Simulation summary

According to PET-OMAD-S (machine-learned potential), WMoPt$_{2}$Al$_{4}$ in Pmmm, #47 has a ΔH$_{f}$ of -0.40 eV atom⁻¹.
According to HSE03+SOC, TiAgZnAl in F-43m has a lowest ω$_{opt}$(Γ) (< 0 if imaginary) of 126.4 cm-1.